We ran DFT-PBEsol on orthorhombic NbNi2 (No. 63) (biaxially strained by +0.8% in the (001) plane) and found that its volume is 13 Å³/atom.
We ran MACE-MPA-0 (machine-learned potential) on B2 MnRh and found that its formation energy is -0.2 eV/atom.